Computed values

Task: estimate the r2SCAN+SOC result for a (11-20) slab of CNb2Sb (R-3m, No. 166) (8.2 Å film) (remark: doubtful: it includes the strain energy of another functional's geometry).
Answer: surface energy 1.9 J m⁻²

Task: estimate the r²SCAN result for a (11-20) slab of AuBa2BrO2 (R-3m, No. 166) (4.3 Å film).
Answer: surface energy 0.5 J m⁻²

Q: What does PBEsol give for the (001) surface of Rh2B (Pnnm) (4.7 Å film)?
A: The surface energy is 2.9 J m⁻².

Q: What does r2SCAN+SOC give for a (0001) slab of Pt4Rh (R-3m, No. 166) (11.2 Å film) (remark: doubtful: it includes the strain energy of another functional's geometry)?
A: The surface energy is 1.6 J m⁻².

Q: What does r²SCAN give for the (001) surface of La2AsSe (I41/amd) (12.1 Å film)?
A: The surface energy is 0.6 J m⁻².

Task: estimate the r²SCAN result for a (101) slab of PdRuTi4 (P4/mmm, No. 123) (5.8 Å film).
Answer: surface energy 2.4 J m⁻²

Task: estimate the HSE06 result for the (11-20) surface of In2PAs (P-6m2) (3.9 Å film) (remark: doubtful: it includes the strain energy of another functional's geometry).
Answer: surface energy 0.2 J m⁻²

Task: estimate the PBEsol result for a (0001) slab of Cu9NiPt2 (P-3m1, No. 164) (6.3 Å film).
Answer: surface energy 1.7 J m⁻²

Task: estimate the r²SCAN result for a (110) slab of Nb4Ru (C2/m, No. 12) (12.7 Å film).
Answer: surface energy 2.7 J m⁻²

Q: What does SevenNet-l3i5 (machine-learned potential) give for a (11-20) slab of Pb2SrTe3 (P-3m1, No. 164) (11.5 Å film)?
A: The surface energy is 0.4 J m⁻².

Task: estimate the PBEsol result for the (001) surface of Y2FeC2 (C2/m) (11.3 Å film).
Answer: surface energy 2.0 J m⁻²

Task: estimate the PBEsol result for a (100) slab of Al2AuZr2 (P4/mbm, No. 127) (13.1 Å film).
Answer: surface energy 2.0 J m⁻²

Q: What does N12 give for the (101) surface of BaAl2Te4 (P4/nbm) (5.2 Å film) (remark: doubtful: it includes the strain energy of another functional's geometry)?
A: The surface energy is 0.1 J m⁻².

Task: estimate the LDA result for a (110) slab of Cu2O (Cmcm, No. 63) (13.1 Å film) (remark: doubtful: it includes the strain energy of another functional's geometry).
Answer: surface energy 0.3 J m⁻²

Q: What does TM give for a (11-20) slab of KO3Ta (R-3, No. 148) (8.1 Å film) (remark: doubtful: it includes the strain energy of another functional's geometry)?
A: The surface energy is 0.7 J m⁻².

Task: estimate the r²SCAN result for a (001) slab of CuNi (I41/amd, No. 141) (8.7 Å film) (remark: doubtful).
Answer: surface energy 2.1 J m⁻²

Task: estimate the r²SCAN result for the (10-11) surface of Cu6Al (R-3m) (11.2 Å film).
Answer: surface energy 1.4 J m⁻²

Q: What does r²SCAN give for the (10-10) surface of Mg3RhPt2 (P-3m1) (3.8 Å film)?
A: The surface energy is 1.8 J m⁻².

Q: What does HSE06 give for a (010) slab of CoTi (Pnma, No. 62) (8.1 Å film) (remark: doubtful: it includes the strain energy of another functional's geometry)?
A: The surface energy is 2.5 J m⁻².

Q: What does LAK give for a (100) slab of AgAuH6Rb2 (I4/mmm, No. 139) (11.7 Å film) (remark: doubtful: it includes the strain energy of another functional's geometry)?
A: The surface energy is 0.2 J m⁻².

Q: What does r2SCAN+SOC give for a (100) slab of IrLaSn3 (I4mm, No. 107) (4.8 Å film)?
A: The surface energy is 0.8 J m⁻².

Q: What does PBEsol give for a (110) slab of HfMgPtZn (F-43m, No. 216) (4.5 Å film)?
A: The surface energy is 1.5 J m⁻².

Q: What does HSE06 give for a (100) slab of CaGaGeRh2 (I4mm, No. 107) (6.2 Å film) (remark: doubtful: it includes the strain energy of another functional's geometry)?
A: The surface energy is 1.6 J m⁻².

Task: estimate the SevenNet-0 (machine-learned potential) result for a (100) slab of CaPt2ScTi (I-4m2, No. 119) (8.7 Å film).
Answer: surface energy 0.8 J m⁻²